Calculated properties

compound, symmetry, case, functional, remark, result
(10-10)-oriented CrZrGe surface, #189, 17.5 Å thick layer, DFT (r2SCAN), doubtful, work function 3.77 eV
(1 0 0)-oriented Ag5Pd surface, #65, 8.1 Å thick layer, hybrid DFT (HSE06), -, work function 4.30 eV
AgSb2F12, P-1, -, r²SCAN+D4, -, density of states within about 0.4 eV of the Fermi level 0.209 states/eV per atom
CoLa2Ge2, #12, -, DFT (r2SCAN), -, lattice constant a 11.23 Å; lattice constant b 4.200 Å; lattice constant c 11.12 Å
FeRh2Al3, P4/mmm, "(110) surface, 8.3 Å film", hybrid DFT (HSE06), -, density of states within about 0.2 eV of the Fermi level 0.318 states/eV per atom; spin polarisation near the Fermi level -17.22 %; largest spin moment on one atom 2.788 μB
Sn4ZrHf2Au4, #121, "neutral Zr_Sn defect (site 1 of 2), 33-atom simulation cell, with respect to the elemental phases", DFT (PBEsol), -, formation energy 2.28 eV
SrFeCoSi2, I-4m2, "(100) surface, 7.9 Å film", DFT (r2SCAN), -, density of states within about 0.2 eV of the Fermi level 0.437 states/eV per atom; spin polarisation near the Fermi level 6.72 %; largest spin moment on one atom 2.294 μB
ordered CdSe0.5Te0.5, #26, "Sb_Se defect, substitution level 1/8", GW (G0W0@r²SCAN), -, calculated widest gap near the Fermi level 0.526 eV